When the dissociation of adsorbed CH3OH into adsorbed CH3 and adsorbed OH on Ru(10-15) bearing 0.6 p-cymene molecules per nm² (1.69 nm² cell, cymene: p-cymene) is calculated with harmonic transition-state theory on r2SCAN+rVV10//rev-vdW-DF2 (remark: the same calculation in rev-vdW-DF2 missed its lab check on clean surfaces' barriers; the search may have missed a lower arrangement of the layer), the log10 of the rate constant of the forward reaction in s⁻¹ at 200 °C is -2.9, the log10 of the rate constant of the forward reaction in s⁻¹ at 300 °C is 0.0, the log10 of the rate constant of the forward reaction in s⁻¹ at 400 °C is 2.1, the lg(k_rev/s⁻¹) at 300 °C, site-normalised, unit coverages is -14.4 and the log10 of the unblocked reaction probability per gas-surface encounter at 300 °C (no blocking by the layer) is -7.3.
We ran harmonic transition-state theory on RPBE//rev-vdW-DF2 on the reaction Mo(CH2CHCH2)Cp(CO)2* → Mo(CH2CHCH2)(CO)2* + (Cp)* on Mo(110) precovered with 4.6 O per nm² (slab cell with a surface area of 1.75 nm²) (remark: the barrier may be too high, as the path starts above the reactants' lowest state; DFT didn't follow the whole path; may be too fast, as any rise to the separated fragments isn't counted) and found that its log10 of the rate constant of the forward reaction in s⁻¹ at 200 °C is -12.0, its log10 of the rate constant of the forward reaction in s⁻¹ at 300 °C is -7.5 and its log10 of the rate constant of the forward reaction in s⁻¹ at 400 °C is -4.4.
We ran harmonic transition-state theory on rev-vdW-DF2 on the elementary step PF3* + * → PF2* + F* on Rh(100) (remark: this method missed its lab check on barriers) and found that its log10 of the rate constant of the forward reaction in s⁻¹ at 200 °C is 3.4, its log10 of the rate constant of the forward reaction in s⁻¹ at 300 °C is 5.0, its log10 of the rate constant of the forward reaction in s⁻¹ at 400 °C is 6.2, its lg(k_rev/s⁻¹) at 300 °C, site-normalised, unit coverages is 4.9 and its log10 of the reactive sticking coefficient at 300 °C is 0.0.
We ran harmonic transition-state theory on rev-vdW-DF2 on the surface reaction HCOOH* → HCO* + OH* on Ir(211) precovered with 1.6 (Cp)/nm² (slab cell with a surface area of 1.82 nm²) (remark: this method missed its lab check on clean surfaces' barriers) and found that its log10 of the rate constant of the forward reaction in s⁻¹ at 200 °C is 7.6, its log10 of the rate constant of the forward reaction in s⁻¹ at 300 °C is 8.3, its log10 of the rate constant of the forward reaction in s⁻¹ at 400 °C is 8.8 and its lg(k_rev/s⁻¹) at 300 °C, site-normalised, unit coverages is 1.3.
We ran harmonic transition-state theory on rev-vdW-DF2 on CHCHNCH(ads) → CHCHN(ads) + CH(ads) on NiAl(100) with Al termination (remark: this method missed its lab check on barriers) and found that its log10 of the rate constant of the forward reaction in s⁻¹ at 200 °C is 6.3, its log10 of the rate constant of the forward reaction in s⁻¹ at 300 °C is 7.5, its log10 of the rate constant of the forward reaction in s⁻¹ at 400 °C is 8.3 and its lg(k_rev/s⁻¹) at 300 °C, site-normalised, unit coverages is -2.8.